crystal; symmetry; functional; result
rhombohedral Ti3Nb2V2N7; R3m; PET-MAD-S 1.6 (machine-learned potential); "elastic stiffness c44 177.4 GPa; Poisson's ratio (Voigt–Reuss–Hill average) 0.296; longitudinal sound speed in the polycrystalline material 8.229 km/s; shear sound speed (polycrystalline) 4.431 km/s; θD from elastic constants 692.5 K"
rhombohedral MgHg3SeTe3; R3m; DFT-PBEsol; "elastic stiffness c44 11.73 GPa; Poisson's ratio (Voigt–Reuss–Hill average) 0.351; longitudinal sound speed in the polycrystalline material 2.943 km/s; shear sound speed (polycrystalline) 1.411 km/s; θD from elastic constants 148.0 K"
Hf3Zr3PdSb2; P-62m; PET-OMat-S (machine-learned potential); "elastic stiffness c44 65.76 GPa; Poisson's ratio (Voigt–Reuss–Hill average) 0.317; longitudinal sound speed in the polycrystalline material 4.317 km/s; shear sound speed (polycrystalline) 2.233 km/s; θD from elastic constants 267.0 K"
trigonal NaPbLaBr6; P3; PET-MAD-S 1.6 (machine-learned potential); "elastic stiffness c44 21.31 GPa; Poisson's ratio (Voigt–Reuss–Hill average) 0.304; longitudinal sound speed in the polycrystalline material 3.198 km/s; shear sound speed (polycrystalline) 1.698 km/s; θD from elastic constants 183.7 K"
NdCu2BiO2Se2; P4mm; MACE-MPA-0 (machine-learned potential); "elastic stiffness c44 20.44 GPa; Poisson's ratio (Voigt–Reuss–Hill average) 0.334; longitudinal sound speed in the polycrystalline material 3.865 km/s; shear sound speed (polycrystalline) 1.931 km/s; θD from elastic constants 246.7 K"
rhombohedral ordered Sn3.5Si0.5Pb3; R3m; PET-MAD-S 1.6 (machine-learned potential); "elastic stiffness c44 13.56 GPa; Poisson's ratio (Voigt–Reuss–Hill average) 0.321; longitudinal sound speed in the polycrystalline material 2.929 km/s; shear sound speed (polycrystalline) 1.503 km/s; θD from elastic constants 150.7 K"
rhombohedral Pd2NiSn4; R-3m; SevenNet-l3i5 (machine-learned potential); "elastic stiffness c44 28.79 GPa; Poisson's ratio (Voigt–Reuss–Hill average) 0.392; longitudinal sound speed in the polycrystalline material 3.595 km/s; shear sound speed (polycrystalline) 1.514 km/s; θD from elastic constants 185.4 K"
AgSmS2; R-3m; MACE-MPA-0 (machine-learned potential); "elastic stiffness c44 7.68 GPa; Poisson's ratio (Voigt–Reuss–Hill average) 0.377; longitudinal sound speed in the polycrystalline material 3.594 km/s; shear sound speed (polycrystalline) 1.600 km/s; θD from elastic constants 190.8 K"
trigonal Ga2AlNP2; P3m1; SevenNet-0 (machine-learned potential); "elastic stiffness c44 30.57 GPa; Poisson's ratio (Voigt–Reuss–Hill average) 0.341; hardness (Vickers, empirical estimate) 4.488 GPa; longitudinal sound speed in the polycrystalline material 5.752 km/s; shear sound speed (polycrystalline) 2.824 km/s; θD from elastic constants 360.3 K"
Na2LiCu3C6; R32; PET-OMat-S+D3(BJ) (machine-learned potential); "elastic stiffness c44 2.81 GPa; Poisson's ratio (Voigt–Reuss–Hill average) 0.292"
tetragonal LaY2Co2B2N3; I4/mmm; PET-OMat-S (machine-learned potential); "elastic stiffness c44 84.92 GPa; Poisson's ratio (Voigt–Reuss–Hill average) 0.272; longitudinal sound speed in the polycrystalline material 6.616 km/s; shear sound speed (polycrystalline) 3.700 km/s; θD from elastic constants 524.1 K"
GdYIn2Al4; P4/mmm; MACE-MPA-0 (machine-learned potential); "elastic stiffness c44 52.78 GPa; Poisson's ratio (Voigt–Reuss–Hill average) 0.216; longitudinal sound speed in the polycrystalline material 4.642 km/s; shear sound speed (polycrystalline) 2.794 km/s; θD from elastic constants 331.5 K"